DFT results

compound & system & functional & remark & result \\
\hline
polar orthorhombic (Pca21) ZrO2 with Y on 6.25% of the cation sites and compensating vacancies on 1.56% of the O sites, with the dopants filling adjacent cation planes in turn, normal to the polar phase's c axis & stress-free, Zr30Y2O63 cell, uniform polarization reversal with oxygen crossing the cation planes, through Pbcm & PBEsol & not checked against measurements & polarization reversal barrier 144.8 meV per formula unit; ΔE between final and initial polarization states, E$_{final}$ − E$_{initial}$, with dopants kept on their original sites -0.1 meV per formula unit; P$_{s}$ along c (ΔP/2) 70.8 μC cm⁻² \\
o-Hf$_{0.5}$Zr$_{0.5}$O$_{2}$ (Pca2₁, polar) & (111) film, -1% biaxial strain, Hf$_{16}$Zr$_{16}$O$_{64}$ SQS cell, homogeneous polarization switching via the tetragonal phase & HSE06 on r2SCAN+rVV10 geometries & not checked against measurements & polarization reversal barrier 57.4 meV per formula unit \\
wurtzite AlN co-doped with Zn (8.33% of cation sites) and Ta (4.17% of cation sites) & fully relaxed, one Al$_{42}$Zn$_{4}$Ta$_{2}$N$_{48}$ SQS, uniform switching through the layered hexagonal (P6_3/mmc) structure & HSE06 on r2SCAN+rVV10 geometries & not checked against measurements & polarization reversal barrier 208.1 meV per formula unit \\
Ti-doped polar orthorhombic HfO$_{2}$ (Pca2₁) with Ti on 6.25% of cation sites & (111) epitaxial film, biaxial strain of +2%, alloy modelled by one Hf$_{30}$Ti$_{2}$O$_{64}$ SQS, spatially uniform switching where the spacer layers turn polar and the polar layers turn into spacers & LDA & not checked against measurements & polarization reversal barrier 81.3 meV per formula unit; ΔE between final and initial polarization states, E$_{final}$ − E$_{initial}$, with dopants kept on their original sites 0.0 meV per formula unit; P$_{s}$ along c (ΔP/2) 50.7 μC cm⁻² \\
wurtzite Al$_{0.67}$Sc$_{0.33}$N with 16.7% La on the cation sublattice & (0001) film, +2% biaxial strain, Al$_{24}$Sc$_{16}$La$_{8}$N$_{48}$ SQS cell, homogeneous polarization switching via the h-BN-like structure & LDA & not checked against measurements & polarization reversal barrier 141.6 meV per formula unit; ΔE between final and initial polarization states, E$_{final}$ − E$_{initial}$, with dopants kept on their original sites 7.0 meV per formula unit; P$_{s}$ along c (ΔP/2) 81.0 μC cm⁻² \\
wurtzite AlN co-doped with Mg (12.5% of cation sites) and Ti (12.5% of cation sites) & no applied stress, one quasirandom Al$_{36}$Mg$_{6}$Ti$_{6}$N$_{48}$ supercell, lowest-energy route found for polarity inversion of 48 f.u., path unconstrained & r2SCAN & not checked against measurements & polarization reversal barrier 67.8 meV per formula unit \\
Mg-substituted polar orthorhombic Hf$_{0.5}$Zr$_{0.5}$O$_{2}$ with Mg on 3.12% of cation sites and 1.56% of the O sites vacant to compensate it & (001) film under -3% biaxial strain, one quasirandom Zr$_{16}$Hf$_{15}$MgO$_{63}$ supercell, lowest of the unconstrained polarization-reversal paths found, 32 f.u. reversed & r2SCAN+rVV10 & not checked against measurements; the path passes a structure below both polar states & polarization reversal barrier 26.0 meV per formula unit \\
polar orthorhombic (Pca21) Hf0.5Zr0.5O2 with Ca on 3.12% of the cation sites and compensating vacancies on 1.56% of the O sites & (111) film at +2% biaxial strain, one quasi-random Zr16Hf15CaO63 cell, uniform polarization reversal with oxygen crossing the cation planes, through Pbcm & LDA & not checked against measurements & polarization reversal barrier 158.1 meV per formula unit; ΔE between final and initial polarization states, E$_{final}$ − E$_{initial}$, with dopants kept on their original sites -0.6 meV per formula unit; P$_{s}$ along c (ΔP/2) 68.8 μC cm⁻² \\
Ce-doped polar orthorhombic Hf$_{0.5}$Zr$_{0.5}$O$_{2}$ (Pca2₁) with Ce on 3.12% of cation sites & 0 GPa, one Zr$_{16}$Hf$_{15}$CeO$_{64}$ quasirandom supercell, spatially uniform +P to −P switching, tetragonal pathway & PBEsol & not checked against measurements & polarization reversal barrier 51.9 meV per formula unit; ΔE between final and initial polarization states, E$_{final}$ − E$_{initial}$, with dopants kept on their original sites 0.2 meV per formula unit; P$_{s}$ along c (ΔP/2) 53.1 μC cm⁻² \\
wurtzite AlN with 33.3% Gd on the cation sublattice & (0001) film under +2% biaxial strain, one quasirandom Al$_{32}$Gd$_{16}$N$_{48}$ supercell, lowest of the unconstrained polarization-reversal paths found, 48 f.u. reversed & HSE06 on r2SCAN+rVV10 geometries & not checked against measurements & polarization reversal barrier 23.0 meV per formula unit \\
o-HfO$_{2}$ (Pca2₁, polar) & (001) layer, 0% biaxial strain, lowest polarization-inversion path found with no constraint on the path, 32 formula units & PBEsol & not checked against measurements & polarization reversal barrier 34.8 meV per formula unit \\
Sb-substituted polar orthorhombic Hf$_{0.5}$Zr$_{0.5}$O$_{2}$ with Sb on 12.5% of cation sites and 3.12% of the O sites vacant to compensate it & 0 GPa, one Hf$_{14}$Zr$_{14}$Sb$_{4}$O$_{62}$ quasirandom supercell, spatially uniform +P to −P switching, tetragonal pathway & HSE06 on r2SCAN+rVV10 geometries & not checked against measurements & polarization reversal barrier 49.7 meV per formula unit \\
Be-substituted polar orthorhombic ZrO$_{2}$ with Be on 3.12% of cation sites and 1.56% of the O sites vacant to compensate it & stress-free, single Zr$_{31}$BeO$_{63}$ special quasirandom structure, collective polarization reversal through the Pbcm intermediate with oxygen crossing the cation planes & HSE06 on r2SCAN+rVV10 geometries & not checked against measurements & polarization reversal barrier 171.1 meV per formula unit \\
ferroelectric Pca21-phase HfO$_{2}$ with uncompensated V_O (1.56% of O sites) & (001) film at +2% biaxial strain, Hf32O63 cell, uniform polarization reversal with oxygen crossing the cation planes, through Pbcm & PBEsol & not checked against measurements & polarization reversal barrier 157.2 meV per formula unit; ΔE between final and initial polarization states, E$_{final}$ − E$_{initial}$, with dopants kept on their original sites -0.1 meV per formula unit; P$_{s}$ along c (ΔP/2) 69.1 μC cm⁻² \\
wurtzite AlN with 20.8% Sc on the cation sublattice & fully relaxed, one Al$_{38}$Sc$_{10}$N$_{48}$ SQS, uniform switching through the layered hexagonal (P6_3/mmc) structure & PBEsol & not checked against measurements & polarization reversal barrier 105.4 meV per formula unit; ΔE between final and initial polarization states, E$_{final}$ − E$_{initial}$, with dopants kept on their original sites 1.8 meV per formula unit \\
wurtzite AlN with 4.17% B on the cation sublattice & (0001) film, -3% biaxial strain, Al$_{46}$B$_{2}$N$_{48}$ SQS cell, homogeneous polarization switching via the h-BN-like structure & PBEsol & not checked against measurements & polarization reversal barrier 624.4 meV per formula unit; ΔE between final and initial polarization states, E$_{final}$ − E$_{initial}$, with dopants kept on their original sites 0.0 meV per formula unit \\
In,Nb-codoped polar orthorhombic HfO$_{2}$ (Pca2₁) with 12.5% In and 12.5% Nb on the cation sites & stress-free boundary conditions, one quasirandom Hf$_{24}$In$_{4}$Nb$_{4}$O$_{64}$ simulation cell, whole-cell polarization switching that swaps polar and spacer layers & r2SCAN+rVV10 & not checked against measurements & polarization reversal barrier 57.8 meV per formula unit; ΔE between final and initial polarization states, E$_{final}$ − E$_{initial}$, with dopants kept on their original sites 0.5 meV per formula unit; P$_{s}$ along c (ΔP/2) 53.8 μC cm⁻² \\
oxygen-deficient wurtzite ZnO (6.25% of O sites vacant, no charge compensation) & Zn$_{48}$O$_{45}$ cell at zero stress, uniform ferroelectric switching through the h-BN-like structure & r2SCAN & not checked against measurements & polarization reversal barrier 132.9 meV per formula unit; ΔE between final and initial polarization states, E$_{final}$ − E$_{initial}$, with dopants kept on their original sites 0.0 meV per formula unit; P$_{s}$ along c (ΔP/2) 86.3 μC cm⁻² \\
polar orthorhombic (Pca21) Hf0.5Zr0.5O2 with Ge on 6.25% of the cation sites & (111) film at 0% biaxial strain, one quasi-random Hf15Zr15Ge2O64 cell, lowest unconstrained path found for polarization reversal in 32 formula units & r2SCAN+rVV10 & not checked against measurements; the saddle is unconfirmed & polarization reversal barrier 16.4 meV per formula unit \\
polar orthorhombic (Pca21) HfO2 with Ca on 3.12% of the cation sites and compensating vacancies on 1.56% of the O sites & (001) film at +1% biaxial strain, one quasi-random Hf31CaO63 cell, uniform polarization reversal with oxygen crossing the cation planes, through Pbcm & PBEsol & not checked against measurements & polarization reversal barrier 168.7 meV per formula unit; ΔE between final and initial polarization states, E$_{final}$ − E$_{initial}$, with dopants kept on their original sites -0.1 meV per formula unit; P$_{s}$ along c (ΔP/2) 67.1 μC cm⁻² \\
Gd-substituted polar orthorhombic Hf$_{0.5}$Zr$_{0.5}$O$_{2}$ with Gd on 6.25% of cation sites and 1.56% of the O sites vacant to compensate it & uniform cation-plane-crossing switching path through Pbcm (oxygen crosses), (111) film, ε$_{biax}$ = +2%, one quasirandom Hf$_{15}$Zr$_{15}$Gd$_{2}$O$_{63}$ cell & HSE06 on r2SCAN+rVV10 geometries & not checked against measurements & polarization reversal barrier 182.3 meV per formula unit \\
HfO$_{2}$:(Ta,N) in the polar Pca2₁ phase, 3.12% cation-site Ta and 1.56% anion-site N & 0 GPa, one Hf$_{31}$TaO$_{63}$N quasirandom supercell, spatially uniform +P to −P switching, tetragonal pathway & r2SCAN+rVV10 & not checked against measurements & polarization reversal barrier 85.8 meV per formula unit; ΔE between final and initial polarization states, E$_{final}$ − E$_{initial}$, with dopants kept on their original sites -0.3 meV per formula unit; P$_{s}$ along c (ΔP/2) 54.0 μC cm⁻² \\
Mn-substituted polar orthorhombic HfO$_{2}$ with Mn on 6.25% of cation sites and 3.12% of the O sites vacant to compensate it & no applied stress, one quasirandom Hf$_{30}$Mn$_{2}$O$_{62}$ supercell, lowest-energy route found for polarity inversion of 32 f.u., path unconstrained & LDA & not checked against measurements & polarization reversal barrier 32.8 meV per formula unit \\
wurtzite Al$_{0.67}$Sc$_{0.33}$N with 16.7% Ga on the cation sublattice & (0001) film, +1% biaxial strain, Al$_{24}$Sc$_{16}$Ga$_{8}$N$_{48}$ SQS cell, homogeneous polarization switching via the h-BN-like structure & r2SCAN+rVV10 & not checked against measurements & polarization reversal barrier 206.1 meV per formula unit; ΔE between final and initial polarization states, E$_{final}$ − E$_{initial}$, with dopants kept on their original sites 2.4 meV per formula unit \\